Computed values

perovskite SrTiO3 with 3 Ba for Sr in 4 formula units, lowest arrangement found, (111) film at 0% biaxial strain, space group Pm, pseudocubic axes a ≤ b ≤ c by PBEsol on r2SCAN+rVV10 geometries (remark: this method missed its lab check; for one orientation of the dopants) → ion-clamped dielectric constant in the a direction 6.07, electronic dielectric constant ε∞ along b 5.97, ε∞ along c 5.97
SrTiO3 in the perovskite structure with 1 Y and 1 Al substituting for Sr and Ti, respectively, per 8 f.u., P1, one SQS, σij = 0, pseudocubic frame with a ≤ b ≤ c by PBEsol on r2SCAN+rVV10 geometries (remark: this method missed its lab check) → ion-clamped dielectric constant in the a direction 5.93, electronic dielectric constant ε∞ along b 5.94, ε∞ along c 5.79
perovskite SrTiO3 with 1 Zr for Ti in 4 formula units, (110) film at -2% biaxial strain, space group P1, pseudocubic axes a ≤ b by PBEsol on r2SCAN+rVV10 geometries (remark: this method missed its lab check; for one orientation of the dopants) → ion-clamped dielectric constant in the a direction 5.62, electronic dielectric constant ε∞ along b 5.63, ε∞ along c 5.75
perovskite SrTiO3 with 1 In for Ti and 1 F for O in 4 formula units, lowest arrangement found, stress-free, space group P1, pseudocubic axes a ≤ b ≤ c by LDA (remark: the same calculation in PBEsol on the r2SCAN+rVV10 structure missed its lab check) → ion-clamped dielectric constant in the a direction 5.37, electronic dielectric constant ε∞ along b 4.96, ε∞ along c 5.24
TiO2 in the anatase structure with Ti-site substitution of 3 Zr per 8 f.u., single quasirandom supercell with P2 symmetry at zero stress, a ≤ b along the ideal anatase axes by LDA (remark: the same calculation in PBEsol on the r2SCAN+rVV10 structure missed its lab check) → ion-clamped dielectric constant in the a direction 5.92, electronic dielectric constant ε∞ along b 5.92, ε∞ along c 5.39
(Al, H) co-doped rutile TiO2 (1 Ti-site Al and 1 interstitial H in 8 f.u.), lowest-energy configuration found, (110) film epitaxially strained to SnO2, space group P1, axes of the ideal rutile cell with a ≤ b by LDA (remark: the same calculation in PBEsol on the r2SCAN+rVV10 structure missed its lab check) → ion-clamped dielectric constant in the a direction 6.22, electronic dielectric constant ε∞ along b 6.04, ε∞ along c 6.46
perovskite-phase SrTiO3 with 1 gallium and 1 tantalum co-substituted for titanium in every 8 formula units, lowest arrangement found, stress-free, space group R3, pseudocubic axes a ≤ b ≤ c by PBEsol (remark: the same calculation in PBEsol on the r2SCAN+rVV10 structure missed its lab check) → ion-clamped dielectric constant in the a direction 5.74, electronic dielectric constant ε∞ along b 5.74, ε∞ along c 5.74
SrHfO3 in the perovskite structure with 1 Y and 1 F substituting for Hf and O, respectively, per 8 f.u., most stable configuration found, fully relaxed, P1 symmetry, pseudocubic a ≤ b ≤ c by PBEsol (remark: the same calculation in PBEsol on the r2SCAN+rVV10 structure missed its lab check) → ion-clamped dielectric constant in the a direction 4.25, electronic dielectric constant ε∞ along b 4.33, ε∞ along c 4.33
anatase-phase TiO2 in which 1 Al and 1 V replace Ti atoms in a cell of 16 formula units, space group P1, fully optimized lattice, most stable atomic arrangement found, axes referred to ideal anatase with a ≤ b by PBEsol on r2SCAN+rVV10 geometries (remark: this method missed its lab check) → ion-clamped dielectric constant in the a direction 6.76, electronic dielectric constant ε∞ along b 6.67, ε∞ along c 6.27
rutile TiO2 with 2 Y for Ti and 1 O vacancy in 8 formula units, lowest arrangement found, (101) film clamped to the lattice of RuO2, space group P1, the ideal rutile cell's axes by PBEsol (remark: the same calculation in PBEsol on the r2SCAN+rVV10 structure missed its lab check; the rutile cell is partly reconstructed) → ion-clamped dielectric constant in the a direction 5.70, electronic dielectric constant ε∞ along b 5.63, ε∞ along c 6.05
anatase-phase TiO2 in which 2 Ga and 1 W replace Ti atoms in a cell of 16 formula units, space group P-4m2, lowest-energy configuration sampled, fully relaxed at zero pressure, a ≤ b in the parent anatase frame by PBEsol (remark: the same calculation in PBEsol on the r2SCAN+rVV10 structure missed its lab check) → ion-clamped dielectric constant in the a direction 6.40, electronic dielectric constant ε∞ along b 6.40, ε∞ along c 5.93
layered Ruddlesden-Popper perovskite Sr3Ti2O7, (001) film, -0.5% epitaxial strain, I4/mmm phase, ideal RP cell axes, a ≤ b by PBEsol (remark: the same calculation in PBEsol on the r2SCAN+rVV10 structure missed its lab check) → ion-clamped dielectric constant in the a direction 5.55, electronic dielectric constant ε∞ along b 5.55, ε∞ along c 5.25
Pb/Ta co-substituted rutile TiO2 (1 Pb and 2 Ta per 8 f.u., each replacing one Ti), space group Cm, lowest-energy configuration sampled, fully relaxed at zero pressure, a ≤ b in the parent rutile frame by PBEsol (remark: the same calculation in PBEsol on the r2SCAN+rVV10 structure missed its lab check) → ion-clamped dielectric constant in the a direction 5.45, electronic dielectric constant ε∞ along b 5.45, ε∞ along c 6.71
rutile TiO2/SnO2 (001) superlattice, period: 2 + 2 cation planes, stress: 0, space group: P-421m, axes: ideal rutile, a ≤ b by r2SCAN+rVV10 (remark: not checked against measurements; from finite fields, so perhaps 2-3% low) → ion-clamped dielectric constant in the a direction 4.98, electronic dielectric constant ε∞ along b 4.98, ε∞ along c 5.61
rutile TiO2/SiO2 (001) superlattice, 3 cation layers alternating with 3, unstressed Amm2 phase, parent rutile axes with a ≤ b by PBEsol (remark: the same calculation in PBEsol on the r2SCAN+rVV10 structure missed its lab check) → ion-clamped dielectric constant in the a direction 5.37, electronic dielectric constant ε∞ along b 5.37, ε∞ along c 5.89
zirconium-alloyed rutile TiO2 containing 1 Zr in place of Ti per 8 formula units, (101) film coherently strained to SnO2, space group P1, axes of the ideal rutile cell by PBEsol (remark: the same calculation in PBEsol on the r2SCAN+rVV10 structure missed its lab check; for one orientation of the dopants) → ion-clamped dielectric constant in the a direction 6.07, electronic dielectric constant ε∞ along b 6.05, ε∞ along c 7.78
germanium-alloyed rutile TiO2 containing 1 Ge in place of Ti per 8 formula units, (110) film coherently strained to IrO2, space group Cm, axes of the ideal rutile cell with a ≤ b by PBEsol on r2SCAN+rVV10 geometries (remark: this method missed its lab check; for one orientation of the dopants) → ion-clamped dielectric constant in the a direction 7.18, electronic dielectric constant ε∞ along b 7.18, ε∞ along c 7.59
(In, Li) co-doped rutile TiO2 (1 Ti-site In and 1 interstitial Li in 8 f.u.), lowest-energy arrangement identified, zero stress, space group P1, ideal rutile cell setting with a ≤ b by PBEsol on r2SCAN+rVV10 geometries (remark: this method missed its lab check) → ion-clamped dielectric constant in the a direction 6.17, electronic dielectric constant ε∞ along b 6.42, ε∞ along c 7.45
perovskite SrHfO3 with 1 Sr for Hf and 1 O vacancy in 8 formula units, lowest arrangement found, stress-free, space group P1, pseudocubic axes a ≤ b ≤ c by LDA (remark: the same calculation in PBEsol on the r2SCAN+rVV10 structure missed its lab check) → ion-clamped dielectric constant in the a direction 4.35, electronic dielectric constant ε∞ along b 4.33, ε∞ along c 4.31
perovskite SrTiO3 with 1 La for Sr and 1 Al for Ti in 4 formula units, lowest arrangement found, (001) film at +2% biaxial strain, space group P1, pseudocubic axes a ≤ b by LDA (remark: the same calculation in PBEsol on the r2SCAN+rVV10 structure missed its lab check; for one orientation of the dopants; its symmetry isn't settled) → ion-clamped dielectric constant in the a direction 5.73, electronic dielectric constant ε∞ along b 5.65, ε∞ along c 5.71
cerium-alloyed rutile TiO2 containing 2 Ce in place of Ti per 8 formula units, one special quasirandom structure, relaxed to zero stress, P1, a ≤ b in the ideal rutile setting by PBEsol (remark: the same calculation in PBEsol on the r2SCAN+rVV10 structure missed its lab check; the rutile cell is partly reconstructed) → ion-clamped dielectric constant in the a direction 6.71, electronic dielectric constant ε∞ along b 6.66, ε∞ along c 8.04
Al/Ta co-substituted rutile TiO2 (4 Al and 4 Ta per 8 f.u., each replacing one Ti), minimum-energy configuration among those sampled, fully optimized, P-421m symmetry, axes as in undistorted rutile, ordered a ≤ b by PBEsol (remark: the same calculation in PBEsol on the r2SCAN+rVV10 structure missed its lab check) → ion-clamped dielectric constant in the a direction 4.67, electronic dielectric constant ε∞ along b 4.67, ε∞ along c 4.88
TiO2 in the anatase structure with Ti-site substitution of 4 Si per 8 f.u., single quasirandom supercell with P2221 symmetry at zero stress, a ≤ b along the ideal anatase axes by LDA (remark: the same calculation in PBEsol on the r2SCAN+rVV10 structure missed its lab check) → ion-clamped dielectric constant in the a direction 5.00, electronic dielectric constant ε∞ along b 5.00, ε∞ along c 4.92
anatase polymorph of TiO2 with 1 O-site vacancy and substitution of 2 Ti by B per 8 formula units, space group P1, fully optimized lattice, most stable atomic arrangement found, axes referred to ideal anatase with a ≤ b by PBEsol (remark: the same calculation in PBEsol on the r2SCAN+rVV10 structure missed its lab check; the anatase cell is probably only metastable) → ion-clamped dielectric constant in the a direction 5.59, electronic dielectric constant ε∞ along b 5.49, ε∞ along c 4.52